Calculated properties

KHC3O2 [P2_1/c, #14], p-type conduction / HSE06+SOC (remark: The holes are so heavy that they may hop rather than move in bands, which the calculation assumes) / S (300 K, doping 1e+18 cm⁻³): 813 μV K⁻¹ / S (300 K, doping 1e+19 cm⁻³): 614 μV K⁻¹ / S (300 K, doping 1e+20 cm⁻³): 416 μV K⁻¹ / S (300 K, doping 1e+21 cm⁻³): 215 μV K⁻¹
quadruple perovskite YMn3Al4O12 / r2SCAN+U / F_vib(50 K): 80 meV per atom / F_vib(100 K): 79 meV per atom / F_vib(200 K): 74 meV per atom / F_vib(298 K): 63 meV per atom / F_vib(600 K): -6 meV per atom / F_vib(1000 K): -150 meV per atom
YGeF7 [P2_1/c, #14], calculated at 300 K / r²SCAN / phonon thermal conductivity in the a direction inside one 100 nm grain: 2.4 W/mK / phonon thermal conductivity in the b direction inside one 100 nm grain: 2.5 W/mK / lattice thermal conductivity along the c axis within a single 100 nm grain: 2.5 W/mK
BaSiTeO6 [P312, #149] / r²SCAN / constant-volume specific heat capacity at 298 K: 0.400 kJ/(kg K)
calcium platinum oxide Ca2Pt3O8 [C2/m, #12], calculated at 300 K / r²SCAN / v_median of heat carriers along the axis of largest κ: 2.1 km/s / median lifetime of the phonons responsible for heat conduction along the easiest heat-flow direction: 22 ps
silver indium telluride AgInTe2 [Pna2_1, #33] / r2SCAN+SOC (remark: The undoped crystal's own electrons and holes change the coefficient by 10 μV/K or more up to 10¹⁸ per cm³ at 600 K and up to 10¹⁹ at 900 K, and the second set's often at heavier doping and lower temperature too. Those values, of which some even have their sign reversed, hang on the gap, and on giving electrons and holes the same relaxation time. r2SCAN usually makes a gap too narrow. HSE06 gives these bands a gap of 0.85 eV) / undoped conductivity σ divided by scattering time τ at 300 K: 7.7e-05 ×10¹⁸ per Ω m s / undoped conductivity σ divided by scattering time τ at 600 K: 0.024 ×10¹⁸ per Ω m s / undoped conductivity σ divided by scattering time τ at 900 K: 0.20 ×10¹⁸ per Ω m s
rubidium zinc sulfide Rb2Zn3S4 [Ibam, #72] / r²SCAN / clamped-ion dielectric permittivity ε(∞): 4.20 / vibrational part of the static dielectric constant: 4.93 / index of refraction (n): 2.05 / birefringence: 0.172 / R (below Eg): 0.119 / optical polarizability: 26.6 Å³ per formula unit
La3B2N4 [Immm] / r²SCAN / N a-axis RMS displacement at 298 K: 0.087 Å / rms displacement u_rms of N along [010] at T = 298 K: 0.075 Å / rms displacement of N along c at 298 K: 0.069 Å
lanthanum rhodium silicide LaRhSi2 [Cmcm, #63] / r²SCAN / Δa/a0 in percent at a ΔV/V0 of 1%: 0.42 / per cent change in b-axis length for a unit-cell volume change of 1 per cent: 0.23 / relative change in cell parameter c (%) for a relative volume change of 1%: 0.35
calcium scandium telluride CaSc2Te4 [P2/m, #10] / r2SCAN+rVV10 / mean Ca on-site force constant: 68 N/m / mean Sc on-site force constant: 95 N/m / mean Te on-site force constant: 87 N/m
zirconium telluride ZrTe5 [Cm, #8] / r2SCAN+rVV10 / E_above_hull: 41 meV per atom / cohesion energy: 3.62 eV atom⁻¹ / density ρ: 6.17 g cm⁻³ / ΔHf (incl. SOC): -0.526 eV atom⁻¹ [measured: ZrTe5 (Cmcm): density 6.079 g/cm³ (298 K, pycnometry)]
SrPdP2O7 [Imma, #74] / r²SCAN (remark: has imaginary modes; without LO-TO splitting) / top zone-centre optical mode: 1236 1/cm